formula & system & method & remark & shortest P-Ir bond length between adsorbate and surface [Å] \\
\hline
PH$_3$ on Ir(111) with one fcc-hollow O per four surface Ir atoms in a (2×2) arrangement & adsorbed as the whole molecule, 0.98 per square nanometre & RPBE & at best metastable, as a reacted form is lower in r2SCAN+rVV10 & 2.27 \\